According to GGA-PBEsol, MgAgAs-type SnAuLu has a Poisson's ratio (Hill average) of 0.293, a longitudinal speed of sound in a polycrystal of 3.752 km/s, a transverse speed of sound in a polycrystal of 2.028 km/s and an elastic Debye temperature of 234.9 K.

At the r²SCAN+D3(BJ) level, Bi2O3 (bismuth oxide) (space group Fd-3m) shows a Poisson's ratio (Hill average) of 0.275.

According to GGA-PBE, ZnTe (space group F-43m) has a Poisson's ratio (Hill average) of 0.281, a longitudinal speed of sound in a polycrystal of 3.683 km/s, a transverse speed of sound in a polycrystal of 2.033 km/s and an elastic Debye temperature of 218.2 K. Experiment gives it a Poisson's ratio of 0.31, a longitudinal speed of sound of 3.8 km/s (298 K) and a Debye temperature of 223.2 K (0 K value from elastic constants).

At the GGA-PBEsol level, zinc-blende HfC (space group F-43m) shows a Poisson's ratio (Hill average) of 0.437. In experiments on HfC (Fm-3m), the Poisson's ratio is 0.18 (298 K).